DFT results

crystal, symmetry, functional, result
InNi2Hf2Sb, "I-42d, no. 122", r2SCAN, field gradient Vzz (Hf) -5.78 ×10²¹ V/m²; field gradient's asymmetry (Hf) 0.99; quadrupole coupling size (Hf) 471 MHz; highest NQR line (Hf) 90.2 MHz; field gradient Vzz (Ni) 2.42 ×10²¹ V/m²; field gradient's asymmetry (Ni) 0.97
Sn4ZnAg3Ca2, "P-4m2, no. 115", r2SCAN, mean interband ε2 from 800 to 2500 nm 25